DFT (r2SCAN) predicts that intermetallic MgTa₃Ru₄ [Pmmm, no. 47] has a volume of 15.4 Å³/atom.

DFT (r2SCAN) predicts that the lithium copper vanadium oxide Li₃CuV₄O₁₂ [C2, no. 5] has a volume of 12.9 Å³/atom.